When Co(cyclo[C(CHCH3)CHCHCHCH])(EtCp) adsorbed on Al/Co-terminated CoAl(110) is calculated with rev-vdW-DF2, the longest Co-C bond length in the adsorbate is 2.12 Å and the carbon–hydrogen bond length in the adsorbate is 1.25 Å.

We ran r²SCAN-D4//ωB97X-D3(BJ) on the gas-phase DEA reaction BiBr3 + e⁻ → BiBr2⁻ + Br (remark: not checked against measurements) and found that its thermochemical threshold at 0 K is 0.12 eV.

When C14 Be2Mo in P63/mmc (r2SCAN structure) is calculated with HSE06 + Boltzmann transport with a constant mean free path (remark: not checked against measurements), the transverse ordinary magnetoresistance Δρ/ρ0 (three-axis mean, B × mean free path = 100 T·nm) is 3.3 %, the transverse ordinary magnetoresistance Δρ/ρ0 (three-axis mean, B × mean free path = 1000 T·nm) is 75 %, the longitudinal orbital magnetoresistance Δρ/ρ at Bℓ = 100 T nm, averaged over three axes is 1.7 % and the longitudinal orbital magnetoresistance Δρ/ρ at Bℓ = 1000 T nm, averaged over three axes is 23 %.

We ran r2SCAN on InAs (F-43m) with Be on 1.56% of the In sites (2.8×10²⁰ cm⁻³) (periodic array of neutral dopants, at the undoped r2SCAN+rVV10 lattice, no spin-orbit coupling) (remark: not checked against measurements) and found that its hole Fermi energy measured down from the top of the valence band is 0.112 eV and its depth of the Fermi level below the CBM is 0.259 eV.

When a free-standing 0.47 nm thick (110) film of Nb in Im-3m (2 atomic layers) is calculated with PBEsol on rescaled r²SCAN geometries, the electronic density of states at the Fermi energy, N(EF) is 1.42 states/(eV atom).

When (111) cleavage through a layer of substitutional Cr on Cu sites in cubic copper (Cu) in Fm-3m (4.52 Cr per nm² or 1 per 4 primitive cells of the plane, neutral cell, cut between atomic planes 2.06 Å apart) is calculated with PBEsol on rescaled r²SCAN geometries (remark: not checked against measurements), the Griffith work of fracture after relaxation (both fracture surfaces together) is 3.35 J m-2.

We ran transition-state theory on r²SCAN+rVV10 on the reaction O-H* + MoO2Cl2 → O-MoO2Cl* + HCl at a full inhibitor layer of trimethoxy(propyl)silane (bound by Si(nPr)(OMe)3 + H* → SiC5H13O2* + CH4O; 2.0 per nm²), less one molecule per cell, on amorphous TiO2 with 4.1 OH per 100 Å² of surface (1.46 nm² cell, gas at 10 Pa) (remark: not checked against measurements; one patch of a glass that a learned potential made; with estimated vibrations) and found that its Arrhenius activation energy of the surface reaction starting from the adsorbed state at 400 °C is 1.02 eV, its log₁₀ of the Arrhenius prefactor for the surface reaction starting from the adsorbed state, in s⁻¹, at 400 °C is 12.8, its log10 k_fwd (k_fwd in s⁻¹, adsorbed reactant) at 400 °C is 5.2, its log10(k_rev/s⁻¹) at 400 °C is 10.2, its activation energy from the local Arrhenius slope for gaseous product desorption at 400 °C is 0.34 eV and its log10 A (s⁻¹) for desorption of the gaseous product at 400 °C is 15.0.

When the gas-phase dissociative ionization e⁻ + Si(GeH3)F3 → Si(GeH3)F2⁺ + F + 2 e⁻ is calculated with PBE0-D3(BJ)//ωB97X-D3(BJ) (remark: not checked against measurements), the thermochemical threshold at 0 K is 14.07 eV.

When a Zr atom (bonded to 6 O at 2.07 to 2.24 Å and 1 N at 2.71 Å; 2.7 Å into the amorphous ZrO2 from the electrode's outer plane) in a stack of amorphous ZrO2 layer between (001)-oriented TiN electrodes with an additional 5.2 oxygen atoms per square nanometre is calculated with PBEsol ΔSCF on r²SCAN geometries (remark: atoms' shifts narrowly missed their lab check; one small model of the interface; the shift's zero is unsure by a few tenths of an eV), the Zr 3d binding energy shift relative to the average in amorphous ZrO2 at 3 to 5.5 Å from the metal is 0.15 eV, the Zr 3d BE shift excluding final-state screening, referenced to the mean line of the amorphous ZrO2 region 3 to 5.5 Å from the metal is 0.27 eV and the final-state (relaxation) component of the Zr 3d chemical shift referenced to the mean peak position in amorphous ZrO2 at 3 to 5.5 Å from the metal is -0.12 eV.

When the gas-phase reaction Sr(NEtMe)2 → SrH(NEtMe) + MeN=CHMe is calculated with ωB97M(2)//PBE0-D3(BJ) (remark: not checked against measurements; the saddle lies below the separated products), the single-step enthalpy barrier at 298 K is 87.7 kJ/mol.

When one NH3 molecule in a-SiC:H (42 at.% H, Si40C44H60) (at one cell's lowest site, centred 2.15 Å from the nearest atom of the undisturbed glass, closest contact H to H 1.98 Å, at rest) is calculated with r²SCAN+rVV10 (remark: the glass is a bond-switching model), the 7th highest harmonic frequency from the guest-only partial Hessian is 450 1/cm, the 8th highest harmonic frequency from the guest-only partial Hessian is 440 1/cm, the 9th highest harmonic frequency from the guest-only partial Hessian is 260 1/cm, the 10th highest harmonic frequency from the guest-only partial Hessian is 190 1/cm, the 11th highest harmonic frequency from the guest-only partial Hessian is 170 1/cm and the 12th highest harmonic frequency from the guest-only partial Hessian is 170 1/cm.

When the CCCH2CH2CCCH2CH2 ring adsorbed on Ir(211) is calculated with rev-vdW-DF2, the net atoms-in-molecules (AIM) charge of the adsorbate is -0.58 e, the work-function difference between the surface with and without the adsorbate, one adsorbate per 1.09 nm² is -0.87 eV and the highest harmonic wavenumber of the adsorbate is 2990 1/cm.

We ran ωB97M-V//ωB97X-D3(BJ) on the gas-phase dissociation Zr(MeCp)Me⁺ → Zr(MeCp)⁺ + CH3 (remark: not checked against measurements) and found that its ΔE_diss(0 K) is 2.78 eV.

We ran RPBE//rev-vdW-DF2 on the dissociation of adsorbed NO into adsorbed N and adsorbed O on the Si-terminated (111) surface of C54 TiSi2 and found that its barrier height from the adsorbed reactant to the transition state is 0.07 eV.

When Co_Ga in β-gallium sesquioxide (charge -1, spin 3/2, on the Ga site with 6 O at a mean 2.00 Å, about Cs symmetry, nucleus: Ga with 4 O at 1.81 to 1.87 Å, 3.34 Å from the atom with the most spin, mean of 2 alike) is calculated with HSE06 (remark: the isotropic part lacks core polarization), the ⁶⁹Ga isotropic hyperfine coupling is 2.62 MHz and the axial hyperfine coupling constant b of ⁶⁹Ga (with A∥ = a + 2b) is 0.38 MHz.

When the reaction AsH3 → AsH2* + H* on 2×1 reconstruction of the Si0.5Ge0.5 (100) surface terminated with one chlorine per dimerized atom (1.22 nm² cell) is calculated with rev-vdW-DF2//r²SCAN+rVV10 (remark: not checked against measurements; one random arrangement of the alloy), the reaction energy from the separated reactants to the adsorbed products is 0.28 eV.

When the gas-phase dissociative ionization e⁻ + TaF4(SMe) → TaF3(SMe) + F⁺ + 2 e⁻ is calculated with PBE0-D3(BJ)//ωB97X-D3(BJ) (remark: not checked against measurements), the thermochemical threshold at 0 K is 23.24 eV.

We ran PBEsol ΔSCF on r²SCAN geometries on Bi on Hf's site in monoclinic HfO2 in P21/c (charge +1, atom: O with 1 Bi at 2.14 Å and 3 Hf at 2.19 to 2.28 Å, 2.1 Å from the defect) (remark: such values missed their lab check) and found that its ΔEB(O 1s) relative to the same site in the perfect lattice is 0.38 eV and its O 1s BE shift referenced to the mean over O sites in the pristine host is 0.61 eV.

When the reaction of aqueous Ge(OH)4 with H2O2 to form Ge(HO2)(OH)3(H2O) (ligand, in any protonation state: peroxide) is calculated with PBE0-D3(BJ)/SMD//B3LYP-D4 with no outer waters (remark: not checked against measurements, and ωB97M-V/SMD's mean absolute error on binding constants is 8.1 log units), the logarithm of the equilibrium constant (log_10 K) at 25 °C is -7.1.

We ran HSE06 on Ce_Li in ferroelectric lithium metaniobate (remark: this charge state isn't settled) and found that its dNN(Ce–O) at q = -3 is 2.22 Å and its cerium displacement from the lattice site in the -3 charge state is 0.58 Å.

We ran r2SCAN on C_O in bixbyite diindium trioxide in Ia-3 (charge -1, 1 unpaired electron) and found that its C self-force constant along the softest principal axis is 8.1 eV/Å², its middle eigenvalue of the on-site force-constant matrix of C is 12.9 eV/Å² and its largest eigenvalue of the on-site force-constant matrix of C is 21.9 eV/Å².

When single Ir atom on freestanding pristine monolayer HfSe2 in the 1T phase (where it lands) is calculated with r²SCAN+rVV10 (remark: this method missed its lab check), the distance from the sheet's mid-plane is 1.84 Å.

When ZB Al0.67Sc0.33N:Mg (Mg on 18.8% of cation sites, compensating V_N on 6.25% of N sites) (stress-free, one quasi-random Al23Sc16Mg9N45 cell) is calculated with HSE06 on r²SCAN+rVV10 geometries (remark: not checked against measurements), the highest occupied level relative to that of the wurtzite phase, aligned at the anions is -0.30 eV and the conduction band minimum relative to that of the wurtzite phase, anion-aligned is -0.39 eV.

We ran ωB97M-V//ωB97X-D3(BJ) on the gas-phase dissociative ionization e⁻ + SiH2(tBu) → SiH2 + tBu⁺ + 2 e⁻ (remark: not checked against measurements) and found that its thermochemical threshold at 0 K is 8.84 eV.